First-principles data

## TiPt2Ni (I-4m2)
r2SCAN results
electronic DOS in a window of about ±0.2 eV centered on the Fermi energy: 0.663 states/eV per atom
mean carrier speed at the Fermi energy: 2.848 10⁵ m/s
direction-averaged Drude plasma frequency: 3.846 eV
ab-plane unscreened plasma frequency: 3.424 eV
unscreened plasma frequency along c: 4.576 eV
direction-averaged ρλ: 13.96 10⁻¹⁶ Ω m²

## intermetallic ScIr₂Al₃ (P6/mmm)
BLYP results
electronic DOS in a window of about ±0.2 eV centered on the Fermi energy: 0.610 states/eV per atom

## Zr2PdAu (P4/mmm)
r2SCAN results
electronic DOS in a window of about ±0.2 eV centered on the Fermi energy: 0.958 states/eV per atom
mean carrier speed at the Fermi energy: 5.300 10⁵ m/s
elastic tensor component C11: 162.1 GPa
elastic tensor component C12: 96.86 GPa
elastic tensor component C13: 141.2 GPa
elastic tensor component C33: 203.7 GPa

## AgGa2Al5 (Fmmm)
LDA results
electronic DOS in a window of about ±0.2 eV centered on the Fermi energy: 0.327 states/eV per atom

## ordered AlP₀.₈Sb₀.₂ (R3m)
PBEsol results
electronic DOS in a window of about ±0.2 eV centered on the Fermi energy: 0.054 states/eV per atom
Hill-averaged shear modulus G_H: 38.08 GPa
Hill-averaged Young's modulus: 97.98 GPa
elastic tensor component C11: 131.0 GPa
elastic tensor component C12: 50.91 GPa
elastic tensor component C13: 43.47 GPa

## orthorhombic OsB2 (Pmmn), +2% biaxial strain in the (001) plane, other dimensions held
AM05 results
electronic DOS in a window of about ±0.2 eV centered on the Fermi energy: 0.210 states/eV per atom
ΔE vs. the undeformed cell: 16.32 meV atom⁻¹
average in-plane stress (σ_xx + σ_yy)/2 (tensile > 0): 13.99 GPa

## intermetallic ZrRhCoAl (F4̄3m)
vdW-DF2 results
remark: not the ground state
electronic DOS in a window of about ±0.2 eV centered on the Fermi energy: 0.439 states/eV per atom
mean carrier speed at the Fermi energy: 3.506 10⁵ m/s
electron spin polarization in an energy window around E_F: 61.58 %
maximum atom-resolved spin moment: 0.901 μB

## LaYPS (R3m)
PBEsol results
electronic DOS in a window of about ±0.2 eV centered on the Fermi energy: 0.337 states/eV per atom
mean carrier speed at the Fermi energy: 6.938 10⁵ m/s
Hill-averaged shear modulus G_H: 52.74 GPa
Hill-averaged Young's modulus: 132.1 GPa
elastic tensor component C11: 155.3 GPa
elastic tensor component C12: 45.53 GPa

## WTaGeSi3 (Amm2)
PBEsol results
electronic DOS in a window of about ±0.2 eV centered on the Fermi energy: 0.245 states/eV per atom
Hill-averaged shear modulus G_H: 165.5 GPa
Hill-averaged Young's modulus: 390.2 GPa
direction-averaged Drude plasma frequency: 4.311 eV
direction-averaged ρλ: 17.51 10⁻¹⁶ Ω m²
Poisson's ratio from the Hill-averaged bulk and shear moduli: 0.179

## intermetallic HfNb₂ (P6̄m2)
LDA results
electronic DOS in a window of about ±0.2 eV centered on the Fermi energy: 1.251 states/eV per atom
mean carrier speed at the Fermi energy: 3.192 10⁵ m/s

## B2 nickel monoaluminide (Pm3̄m), applied [001]–[110] shear of +2.25%
optB88-vdW results
electronic DOS in a window of about ±0.2 eV centered on the Fermi energy: 0.412 states/eV per atom
mean carrier speed at the Fermi energy: 7.144 10⁵ m/s
ΔE vs. the undeformed cell: 2.153 meV atom⁻¹
shear stress τ: 2.544 GPa

## Y₂Sc₂Ge₂N (I4/mmm)
LDA results
electronic DOS in a window of about ±0.2 eV centered on the Fermi energy: 0.774 states/eV per atom

## dihafnium sulfide (P6₃/mmc)
r2SCAN-L results
electronic DOS in a window of about ±0.2 eV centered on the Fermi energy: 0.448 states/eV per atom

## lead zinc tin selenide (Pb₂ZnSnSe₄) (P2/m)
PBEsol results
electronic DOS in a window of about ±0.2 eV centered on the Fermi energy: 0.106 states/eV per atom
Hill-averaged shear modulus G_H: 23.24 GPa
Hill-averaged Young's modulus: 61.49 GPa
Poisson's ratio from the Hill-averaged bulk and shear moduli: 0.323
longitudinal acoustic velocity (polycrystalline average): 3.436 km s⁻¹
transverse wave speed c_T in a polycrystalline solid: 1.757 km s⁻¹

## zirconium nickel silicide (ZrNiSi) (I4/mmm)
TM results
electronic DOS in a window of about ±0.2 eV centered on the Fermi energy: 0.690 states/eV per atom

## intermetallic Hf₃Zn₂In (P4/mmm), uniaxial strain ε = -0.5% along [001]
OFR2 results
electronic DOS in a window of about ±0.2 eV centered on the Fermi energy: 0.758 states/eV per atom